First-principles data

| Formula | Symmetry | Theory | Remark | Energy of mixing from Mg2HfIn and Mg2ZrIn in the P4/mmm structure [meV/atom] |
|---|---|---|---|---|
| Mg-Hf-Zr-In compound Mg6Hf2ZrIn3 | C2/m | DFT (LDA) | doubtful: it includes the strain energy of another functional's geometry | 0.049 |